When N on O's site next to Ta on Hf's site in monoclinic HfO2 (P21/c) (on the O site with 3 Hf neighbours at a mean 2.08 Å, net spin 0 μB at charge +2 and 1 μB at charge +1) is calculated with HISS (remark: one charge is never the lowest (negative U); a lower electronic state was found; the host also self-traps holes; such values missed their lab check), the vertical excitation energy from the VBM to the defect level, initial charge state +2 is 5.80 eV.